First-principles data

metathesis reaction SnH2Cl2 + SiH4 → SnH3Cl + SiH3Cl in the gas phase by ωB97X-D3(BJ) → r(Sn–H) for the bond formed in the first product 1.70 Å, MBO of the newly formed Sn–H bond in product 1 0.94, first product's Hirshfeld charge on tin 0.45 e, distance between the newly bonded Si and Cl atoms in the second product 2.05 Å, second-product Mayer bond order for the newly created Si–Cl bond 1.13, Hirshfeld (stockholder) charge on the second product's Si atom 0.34 e